{"formula": "Hf2Ta2Cu2Ge2Si4SeS", "sg": "P4mm", "xc": "DFT (r2SCAN)", "formation energy [eV per atom]": -0.65}
{"formula": "CaNb3O6", "sg": "Immm", "xc": "DFT (r2SCAN)", "largest atomic moment [μB]": 0.18, "magnetisation [T]": 0.00, "lead of parallel spins over the best other order [meV per magnetic atom]": -9}
{"formula": "Cu4Al3", "sg": "Cmcm", "case": "(710) surface", "xc": "DFT (r2SCAN)", "work function [eV]": 4.39}
{"formula": "In32Sn8GeS31", "sg": "P1, triclinic", "xc": "HSEsol", "net magnetic moment [μB per atom]": 0.00}
{"formula": "(101) intermetallic Ti2GaAl surface", "sg": "P4/mmm, tetragonal", "xc": "DFT (r2SCAN)", "work function [eV]": 4.01}
{"formula": "intermetallic TaCo", "sg": "R-3m, rhombohedral", "xc": "DFT (r2SCAN)", "bulk modulus [GPa]": 202}
{"formula": "Li3In3GeTe4Se4", "sg": "P-4", "xc": "r2SCAN+rVV10", "shear modulus [GPa]": 12, "Young's modulus [GPa]": 31}
{"formula": "(211) intermetallic Sc5MgCu4 surface", "sg": "P4/m, tetragonal", "xc": "DFT (r2SCAN)", "surface energy [J/m²]": 1.40}
{"formula": "ScBO", "sg": "R-3m", "xc": "r2SCAN+rVV10", "bulk modulus [GPa]": 156}
{"formula": "Pb2Si23O47(O2)", "sg": "P1, triclinic", "xc": "DFT (r2SCAN)", "net magnetic moment [μB per atom]": 0.00}
{"formula": "Sr3MoO6", "sg": "P21/c", "xc": "DFT (r2SCAN)", "bulk modulus [GPa]": 103}
{"formula": "Mg5TeSe4", "sg": "I4/mmm, tetragonal", "xc": "DFT (r2SCAN)", "volume [Å³ per atom]": 21.7}
{"formula": "ikunolite (Bi4S3)", "sg": "R-3m", "xc": "RPBE", "remark": "on (0001)", "double layer's capacitance in RPBE [μF/cm²]": 10.6, "potential of zero charge in RPBE [V]": -0.44}
{"formula": "BiMo2O7(O3)", "sg": "P21/m, monoclinic", "xc": "r2SCAN+rVV10", "formation energy [eV per atom]": -1.48}
{"formula": "Hg2Sb2O7", "sg": "Fd-3m", "xc": "SCAN", "volume [Å³ per atom]": 12.8}
{"formula": "α-quartz germanium(IV) oxide", "lab value": "band gap 6.6 eV (hexagonal, quartz type)", "xc": "r2SCAN+rVV10", "computed least direct gap [eV]": 4.24}
{"formula": "strontium lanthanum oxide SrLaO", "sg": "C2/m, monoclinic", "xc": "r2SCAN+rVV10", "remark": "the magnetic order is undecided", "net magnetic moment [μB per atom]": 0.00}
{"formula": "copper beryllium aluminum oxide CuBe4AlO6", "sg": "P63/mmc, hexagonal", "xc": "DFT (PBEsol)", "volume [Å³ per atom]": 7.8}
{"formula": "CsRb3InHf2ZrSbO12", "sg": "P3m1, trigonal", "xc": "DFT (r2SCAN)", "volume [Å³ per atom]": 14.5}
{"formula": "VP2O7", "sg": "P-1", "case": "(011) surface", "xc": "DFT (r2SCAN)", "surface energy [J/m²]": 0.84}
{"formula": "KSc(CO3)2", "sg": "R-3c, rhombohedral", "xc": "DFT (r2SCAN)", "formation energy [eV per atom]": -2.27}
{"formula": "Na6Ag4Mg5Si5O20", "sg": "I-4", "xc": "r2SCAN+rVV10", "formation energy [eV per atom]": -2.40}
{"formula": "Sr4YCuFe3O11", "sg": "I4mm, tetragonal", "xc": "DFT (r2SCAN)", "density [g/cm³]": 5.39, "energy above competing phases [meV/atom]": 27, "cohesive energy [eV/atom]": 5.47}
{"formula": "Hf4Ta5Si6N18", "sg": "C2/m", "xc": "DFT (r2SCAN)", "density [g/cm³]": 9.38, "energy above competing phases [meV/atom]": 152, "cohesive energy [eV/atom]": 6.76, "states at Fermi level [per eV per atom]": 0.11}
{"formula": "manganese silicide Mn2Si", "sg": "C2/m, monoclinic", "xc": "DFT (r2SCAN)", "largest atomic moment [μB]": 3.48, "magnetisation [T]": 1.47, "size of the spin polarisation at Fermi level [%]": 19}
{"formula": "Ba2Fe2O5", "sg": "P4/mmm", "xc": "hybrid DFT (HSE06)", "formation energy [eV per atom]": -2.23}
{"formula": "lanthanum bismuth nitride La2BiN", "sg": "R-3m, rhombohedral", "xc": "r2SCAN+rVV10", "volume [Å³ per atom]": 25.2}
{"formula": "(001) tetragonal strontium titanium trioxide surface", "xc": "DFT (r2SCAN)", "remark": "on (001), C next to Sr, H to O", "barrier to splitting gaseous CH4 in r2SCAN [eV]": 0.95, "transition-state energy for splitting CH4 in r2SCAN [eV]": 0.95}
{"formula": "metallic silver", "sg": "Cm, monoclinic", "case": "spin polarization neglected", "lab value": "Ag (cubic close-packed, Fm-3m): density 10.5 g/cm³; Ag (fcc, Fm-3m): cohesive energy 3 eV per atom", "xc": "r2SCAN+rVV10", "density [g/cm³]": 10.19, "cohesive energy [eV/atom]": 3.11, "states at Fermi level [per eV per atom]": 0.241}
{"formula": "barium copper tin sulfide", "sg": "Ama2, orthorhombic", "xc": "DFT (r2SCAN)", "net magnetic moment [μB per atom]": 0.00}
{"formula": "nickel beryllium germanide Ni5BeGe3", "sg": "P63/mcm, hexagonal", "xc": "DFT (r2SCAN)", "formation energy [eV per atom]": -0.20}
{"formula": "zirconium nickel oxide Zr4Ni2O", "sg": "Fd-3m, cubic", "xc": "r2SCAN, with faces that a learned potential relaxed and DFT didn't", "formation energy of a 5 nm particle, from slabs that a learned potential relaxed and DFT didn't [eV per atom]": -0.826}